Simulation summary

infinite-layer BaFeO₂ by r²SCAN+U => volume 16 Å³ per atom
Ag₂ZnSiTe₄ in #121 by r²SCAN+rVV10 => density 5.77 g/cm³, energy above competing phases 33 meV/atom, cohesive energy 3.00 eV/atom
Ba-Pd-Pt compound Ba₂PdPt in #164 by DFT-r2SCAN => bulk modulus 47 GPa
barium thorate in #62 by DFT-r2SCAN => net magnetic moment 0.0 μB per atom
KMo₃Te₃ (potassium molybdenum telluride) in #176 by r²SCAN+rVV10 => net magnetic moment 0.0 μB per atom
Mn12In4B3 in Im-3m, interstitial H by DFT-r2SCAN (remark: in a cell of 19 atoms) => binding energy of one added H atom 0.21 eV, volume that one added H atom takes up -2.3 Å³
Al₂GeO₅ in #58 by DFT-HSE06 => calculated band gap 5.7 eV
Ra-Rh-Al compound RaRhAl₄ in #63, (001) slab by DFT-r2SCAN => work function 3.1 eV
boron monoselenide in #160 by HSE06+D3 => calculated least direct gap 3.87 eV, calculated band gap with spin-orbit coupling 2.40 eV, density 4.82 g/cm³, energy above competing phases 27 meV/atom
Ta-Fe-Ru-Al compound TaFeRuAl in #216, (331) slab, non-spin-polarized by DFT-r2SCAN (remark: may be polar) => surface energy 3.4 J/m²
Y3SbO6 in C2/c by DFT-HSE06 => formation energy -3.0 eV per atom
Cs₁₆Ag₇Bi₈GaBr₄₈ in #148 by HSEsol => calculated band gap 1.7 eV